Computed values

PBE predicts that Nb3Mo (Fm-3m, #225) has a density of states within about 0.2 eV of the Fermi level of 1.096 states/eV per atom and a mean Fermi velocity of 5.687 10⁵ m/s.